Calculated properties

A substitutional Se impurity at the F site (site 3 of 3) in Ba<sub>2</sub>HF<sub>3</sub> [R3m, rhombohedral] (1 out of 12) was studied in PBEsol, where its total spin magnetic moment of the cell equals 1 Bohr magnetons and its highest spin moment of any atom equals 0.312 Bohr magnetons.
The (001) surface of Pd<sub>4</sub>Se [P-42<sub>1</sub>c, tetragonal] (film thickness 5.6 Å) was studied in PBE (remark: doubtful: it includes the strain energy of another functional's geometry), where its surface energy σ equals 0.74 J/m².
The (100) surface of HfZrO<sub>4</sub> [Pmmn, orthorhombic] (film thickness 3.6 Å) was studied in PBEsol, where its electron affinity χ equals 2.47 eV.
A substitutional Ga impurity at the Pt site in pyrite-type PtSb<sub>2</sub> (1 out of 8) was studied in PBEsol, where its lattice parameter along the a axis equals 6.496 Å, its ⟨d<sub>NN</sub>⟩ (dopant site, 6-fold coordination) equals 2.765 Å and its relative variation of the volume per atom equals 1.684 %.
Cd<sub>2</sub>STe [P3m1, trigonal] was studied in PBE (remark: doubtful), where its elastic stiffness coefficient c<sub>44</sub> equals 11.78 GPa, its ν<sub>H</sub> equals 0.356, its longitudinal sound velocity v<sub>l</sub> (polycrystalline) equals 3.434 km s⁻¹, its speed of sound (shear waves, polycrystal) equals 1.623 km s⁻¹ and its Debye temperature Θ<sub>D</sub> from the average sound velocity equals 172.7 K.
Within PBE, a substitutional Cl impurity at the Se site (next to 1 Hf and 2 Ta) in a sheet of HfTaSe<sub>4</sub> (doped with 6.25% chlorine, biaxially strained in-plane by -3%) is found to have a DOS within ~0.4 eV of E<sub>F</sub> of 0.286 states/eV per atom.
A neutral O vacancy (next to 3 Sn) in SnGeO<sub>4</sub> [Pmn2<sub>1</sub>, orthorhombic] (relative to the pure elements, supercell of 24 atoms) was studied in PBE, where its defect formation energy equals 3.69 eV.
Within WC, CuPd [R-3m, rhombohedral] (remark: doubtful) is found to have a DOS within ~0.4 eV of E<sub>F</sub> of 0.651 states/eV per atom.
The (11-20) surface of CoAg [R-3m, rhombohedral] (film thickness 6.8 Å) was studied in WC, where its work function φ equals 4.08 eV.
InGaN2 [P3m1] was studied in PBEsol, where its lattice parameter along the a axis equals 3.354 Å, its cell length c equals 5.500 Å, its mass density equals 6.587 g/cm³, its mean nearest-neighbour (NN) spacing equals 1.993 Å and its minimum distance between any two atoms equals 1.923 Å.
Within LDA, RuCuAl4 [P4/mmm] (remark: doubtful: it includes the strain energy of another functional's geometry) is found to have an enthalpy of formation of -0.27 eV per atom.
Within r²SCAN, α-MnSO<sub>4</sub> is found to have an enthalpy of formation of -1.78 eV per atom. As measured, MnSO4 (Cmcm) has a formation enthalpy of -1065.3 kJ/mol, or -1.8402 eV/atom (298 K).